With r²SCAN, we obtain for rocksalt zirconium nitride (uniaxial strain ε = -1.5% along [111]) an intrinsic resistivity at 300 K of 14.2 μΩ-cm. In the lab, unstrained ZrN (NaCl type, Fm-3m) shows a resistivity of 14 μΩ cm. Calculations on HfZr$_2$Se$_3$Te$_3$ [P3m1] (external pressure of 3 GPa) with HSE06+D3(BJ) yield a volume per atom of 24.2 Å³ per atom. Calculations on ZrTi2Ag [P4/mmm] with PET-OMAD-S (machine-learned potential) yield a volume per atom of 18.0 Å³ per atom. With r²SCAN, we obtain for Ca$_4$MgSe$_5$ [R$\bar{3}$m] a m$_h$* (harmonic average over directions) of 0.485 m₀. With HSE, we obtain for Sc$_2$Hf$_2$BiSb [I4mm] (remark: without LO-TO splitting) a top zone-centre optical mode of 212 cm-1. Calculations on SrZnSi [P63/mmc] with GGA-PBEsol yield a density of states within about 0.2 eV of the Fermi energy of 0.243 states/eV per atom. With mTASK, we obtain for LaYMo$_2$N$_6$ [Pm] a theoretical energy gap of 1.77 eV. With HSE, we obtain for MgSiPAs [Cc] a theoretical energy gap of 1.89 eV. With GGA-PBEsol, we obtain for ScHfAl [P4/nmm] an intrinsic resistivity at 300 K of 59.3 μΩ-cm. Calculations on Mg4AsPN6 [Cm] with PET-OMat-S+D3(BJ) (machine-learned potential) yield a formation enthalpy of -0.87 eV atom⁻¹. With GGA-PBEsol, we obtain for Na$_3$AuC$_4$N$_4$ [R3c] a m$_h$* (harmonic average over directions) of 4.481 m₀, a G$_H$ of 5.60 GPa, a VRH-averaged elastic modulus E of 15.45 GPa, a C11 of 31.77 GPa and a C12 of 19.08 GPa. Calculations on Pb$_2$Hg$_4$STe$_5$ [P3m1] with r²SCAN (remark: without LO-TO splitting) yield a top zone-centre optical mode of 172 cm-1. With GGA-PBEsol, we obtain for HfTiSn$_2$C$_4$ [P3m1] (remark: without LO-TO splitting) a top zone-centre optical mode of 726 cm-1. Calculations on YLuOs$_4$Si$_4$ [Cmmm] with PET-OMAD-S (machine-learned potential) yield an aggregate shear-wave velocity V$_S$ of 2.550 km/s and an elastic Debye temperature θ$_D$ of 335.0 K. Calculations on Ag2ZnSn [Cmmm] with HSE (remark: doubtful: it relaxed to a cell whose proportions differ from the given one's by over 8%) yield a volume per atom of 19.2 Å³ per atom. Calculations on ZnSbAs [P3m1] (fixed HgSbAs cell) with r²SCAN yield an average nearest-neighbour interatomic distance of 2.857 Å. With GGA-PBEsol, we obtain for ScGaAlN3 [I4mm] (remark: doubtful) an effective mass of electrons of 0.25 m₀. Calculations on Ba$_2$ZnWS$_6$ [Fm$\bar{3}$m] with GGA-PBEsol (remark: without LO-TO splitting) yield a top zone-centre optical mode of 448 cm-1. Calculations on Pt2S3Te [P3m1] (+1.5% biaxial strain in the (0001) plane) with optB88-vdW yield a density of states within about 0.2 eV of the Fermi energy of 0.262 states/eV per atom, an energy relative to the unstrained structure of 4.168 meV/atom and an avg. in-plane stress (+ = tension) of 2.319 GPa. With TPSS, we obtain for K3H2F [I4/mmm] (remark: doubtful: it includes the strain energy of another functional's geometry) a formation enthalpy of -1.04 eV atom⁻¹. With AM05, we obtain for BaAg$_4$La [F$\bar{4}$3m] a volume per atom of 23.4 Å³ per atom. Calculations on SnGe$_3$Pb$_8$ [P3m1] with TASK yield a density of states within about 0.4 eV of the Fermi energy of 0.201 states/eV per atom. With BEEF-vdW, we obtain for In$_6$GaP$_7$ [R3m] (remark: doubtful: it includes the strain energy of another functional's geometry) a formation enthalpy of -0.22 eV atom⁻¹. With HSE, we obtain for Mg2Rh3In [Cmmm] (-1.5% uniaxial strain along [100]) (remark: without LO-TO splitting) a top zone-centre optical mode of 313 cm-1.